DFT results

At the RPBE level, a single Au atom adsorbed on Cu(111) at a biaxial strain of −3% (remark: the same calculation in r2SCAN+rVV10 missed its lab check on metal adatoms) shows an adsorption energy from the free atom (negative if bound) of -2.333 eV.
At the DFT (PBEsol) level, a Cl adatom on Mg(0001) (remark: not checked against measurements) shows an adsorption energy from the free atom (negative if bound) of -4.271 eV.
According to r2SCAN+rVV10, a N adatom on Ta(100) (remark: not checked against measurements) has an adsorption energy from the free atom (negative if bound) of -8.358 eV.
According to RPBE, a Ti adatom on Hf(0001) (remark: the same calculation in r2SCAN+rVV10 missed its lab check on metal adatoms; the slab's magnetism may be an artefact) has an adsorption energy from the free atom (negative if bound) of -3.756 eV.